Calculated properties

We ran HSE06 on r2SCAN+rVV10 geometries on tetragonal (P42/nmc) HfO2 (clamped to the polar phase's (111) plane at +1% biaxial strain, in its own lowest orientation) (remark: not checked against measurements) and found that its highest filled level relative to the polar Pca21 film's (aligned at the anions) is -0.17 eV and its lowest empty level relative to the polar Pca21 film's (aligned at the anions) is 0.09 eV.
We ran HSE06 on r2SCAN+rVV10 geometries on Ca-substituted polar orthorhombic ZrO₂ with Ca on 3.12% of cation sites and 1.56% of the O sites vacant to compensate it (clamped to the polar phase's (111) plane at -2% biaxial strain, in its own lowest orientation, one quasi-random Zr31CaO63 cell) (remark: not checked against measurements) and found that its highest filled level relative to the polar Pca21 film's (aligned at the anions) is 0.00 eV and its lowest empty level relative to the polar Pca21 film's (aligned at the anions) is 0.00 eV.